ScSiGe [Cmcm, no. 63] (in the ScAlGe lattice) was studied in MS1, where its theoretical band gap equals 0.0 eV.